First-principles data

Within PBEsol, a neutral interstitial H atom ($\mathrm{H_{i}}$) in BaIrSbO$_{6}$ in P312 (27-atom cell, from the pure elements) is found to have a defect formation energy of -0.71 eV.